Calculated properties

RPBE on rescaled r2SCAN geometries gives a chlorine interstitial defect (Clᵢ) in cubic Ag in Fm-3m (Cl₂ partial pressure of 1 bar, provided no compound precipitates) (remark: not checked against measurements) a log10 of the solubility in Cl atoms per host atom (100 °C) of -33.5, a log10 of the solubility in Cl atoms per host atom (400 °C) of -20.6 and a log10 of the solubility in Cl atoms per host atom (800 °C) of -14.5.